{"formula": "As3 Sb1 Se6", "sg": "P21/m", "case": "+0.8% uniaxial strain along [100]", "xc": "HSE06+D3", "a-axis lattice constant [Å]": 11.67, "unit-cell parameter b [Å]": 3.785, "unit-cell parameter c [Å]": 12.11, "mass density [g/cc]": 5.357, "⟨dNN⟩ [Å]": 2.496, "shortest Sb nearest-neighbour distance [Å]": 2.648}